First-principles data

| crystal | symmetry | system | theory | remark | result |
|---|---|---|---|---|---|
| PbSnSSe | P2/m | under uniaxial strain of -1.5% in the [100] direction, other dimensions fixed | GAM | - | energy relative to the unstrained cell 1.683 meV/atom; uniaxial stress, positive in tension -1.162 GPa |
| half-Heusler TaFeSb | - | +2.4% (111) biaxial strain | MS1 | - | energy relative to the unstrained cell 18.74 meV/atom; mean in-plane stress, positive in tension 7.215 GPa |
| Al2BAs3 | Imm2 | -0.5% (100) biaxial strain | DFT-PBEsol | - | energy relative to the unstrained cell 0.650 meV/atom; mean in-plane stress, positive in tension -1.048 GPa |
| open-framework Si (Si24) | Cmcm | +2.25% shear strain between [010] and [001] | DFT-r2SCAN | - | energy relative to the unstrained cell 1.259 meV/atom; shear stress 0.827 GPa |
| CsAuF6 | R-3 | -3% biaxial strain in the (10-10) plane, other dimensions held | vdW-DF-C09 | - | energy relative to the unstrained cell 7.936 meV/atom; mean in-plane stress, positive in tension -2.938 GPa |
| Na3In2GaO6 | P-31m | ε_[0001] = -2%, uniaxial | r²SCAN+rVV10+SOC | - | energy relative to the unstrained cell 3.487 meV/atom; uniaxial stress, positive in tension -4.803 GPa |
| HgZn3S2Se2 | Pm | ε_[100] = +1%, uniaxial | SOGGA | - | energy relative to the unstrained cell 0.638 meV/atom; uniaxial stress, positive in tension 0.995 GPa |
| AlPS4 | I-4 | -2% biaxial strain in the (001) plane | DFT-PBEsol | - | energy relative to the unstrained cell 1.143 meV/atom; mean in-plane stress, positive in tension -0.413 GPa |
| GaB3Sb2As2 | Cm | ε_[010] = +1%, uniaxial | DFT-r2SCAN | - | energy relative to the unstrained cell 1.027 meV/atom; uniaxial stress, positive in tension 1.798 GPa |
| BaTa2O6 | P-31m | -0.8% biaxial strain in the (0001) plane | PET-OMat-S (machine-learned potential) | - | energy relative to the unstrained cell 1.723 meV/atom; mean in-plane stress, positive in tension -2.146 GPa |
| MnFe2Si | Fm-3m | -1.5% uniaxial strain along [001] | DFT-HSE06 | doubtful | energy relative to the unstrained cell -106.3 meV/atom; uniaxial stress, positive in tension 8.570 GPa |
| V2MoO8 | Cmm2 | ε_[010] = -0.75%, uniaxial | DFT-r2SCAN | - | energy relative to the unstrained cell 0.513 meV/atom; uniaxial stress, positive in tension -1.653 GPa |
| Hf2S3Se | Pm | -2.25% biaxial strain in (100), no Poisson relaxation | rVV10 | - | energy relative to the unstrained cell 12.27 meV/atom; mean in-plane stress, positive in tension -3.884 GPa |
| Cd2Mg2SeTe3 | P3m1 | [1-100], [11-20] shear strain component = +3% | PET-OMAD-S (machine-learned potential) | - | energy relative to the unstrained cell 0.978 meV/atom; shear stress 0.345 GPa |
| TlInZnSiTe4 | I222 | ε_[100] = +1.5%, uniaxial | DFT-r2SCAN | - | energy relative to the unstrained cell 1.172 meV/atom; uniaxial stress, positive in tension 0.813 GPa |
| alpha-AgAlO2 | - | +1.6% (10-10) biaxial strain | TM | - | energy relative to the unstrained cell 6.923 meV/atom; mean in-plane stress, positive in tension 6.338 GPa |
| As4Se3 | R-3m | +1.5% uniaxial strain along [1-100], other dimensions held | r²SCAN+D3(BJ) | - | energy relative to the unstrained cell 1.837 meV/atom; uniaxial stress, positive in tension 1.761 GPa |
| wurtzite-derived Zn3MoN4 | - | -3% (001) biaxial strain | r²SCAN+SOC | - | energy relative to the unstrained cell 20.64 meV/atom; mean in-plane stress, positive in tension -9.353 GPa |
| Mg2Ga3AlO8 | R3m | -2.25% biaxial strain in (0001), no Poisson relaxation | DFT-PBEsol | - | energy relative to the unstrained cell 15.06 meV/atom; mean in-plane stress, positive in tension -11.12 GPa |
| Bi2O2S | P-3m1 | +2% biaxial strain in (0001), no Poisson relaxation | DFT-PBEsol | - | energy relative to the unstrained cell 9.794 meV/atom; mean in-plane stress, positive in tension 4.206 GPa |
| hexagonal-diamond Ge | P63/mmc | [0001], [11-20] shear strain component = +3% | MACE-MPA-0+D3(BJ) (machine-learned potential) | - | energy relative to the unstrained cell 2.698 meV/atom; shear stress 1.248 GPa |
| In2AlN3 | P3m1 | -3% biaxial strain in the (0001) plane | DFT-PBEsol | - | energy relative to the unstrained cell 24.89 meV/atom; mean in-plane stress, positive in tension -9.894 GPa |
| D019 Fe3Ga | P63/mmc | +1.6% uniaxial strain along [0001] | PET-OMat-S (machine-learned potential) | - | energy relative to the unstrained cell 2.109 meV/atom; uniaxial stress, positive in tension 3.505 GPa |
| CsRbTe2 | Pmc21 | -2% (001) biaxial strain | PET-OMat-S+D3(BJ) (machine-learned potential) | - | energy relative to the unstrained cell 3.056 meV/atom; mean in-plane stress, positive in tension -0.622 GPa |
| Heusler TiCu2Al | - | ε_[110] = +1.5%, uniaxial | EAM (force field) | - | energy relative to the unstrained cell -0.650 meV/atom; uniaxial stress, positive in tension -0.544 GPa |
| FeCu4S4 | I-42m | ε_[001] = +2%, uniaxial | MACE-MPA-0 (machine-learned potential) | - | energy relative to the unstrained cell 1.287 meV/atom; uniaxial stress, positive in tension 1.247 GPa |
| CrSi2 | Fddd | +3% biaxial strain in the (001) plane | rev-vdW-DF2 | - | energy relative to the unstrained cell 17.78 meV/atom; mean in-plane stress, positive in tension 7.599 GPa |
| CaS3 | Aea2 | -2.25% biaxial strain in (001), no Poisson relaxation | GAM | - | energy relative to the unstrained cell 7.004 meV/atom; mean in-plane stress, positive in tension -2.070 GPa |
| LiBeAs | P4/nmm | -1.5% (100) biaxial strain | DFT-PBEsol | - | energy relative to the unstrained cell 3.235 meV/atom; mean in-plane stress, positive in tension -2.368 GPa |
| Al5AsSb4 | R3m | -0.8% biaxial strain in the (0001) plane | DFT-r2SCAN | - | energy relative to the unstrained cell 1.479 meV/atom; mean in-plane stress, positive in tension -1.063 GPa |
| YSc2In2N5 | R-3m | -1.5% (0001) biaxial strain | DFT-PBEsol | - | energy relative to the unstrained cell 7.770 meV/atom; mean in-plane stress, positive in tension -6.671 GPa |
| TlSbF6 | R-3m | [1-100], [11-20] shear strain component = +4.5% | DFT-r2SCAN | - | energy relative to the unstrained cell 1.101 meV/atom; shear stress 0.477 GPa |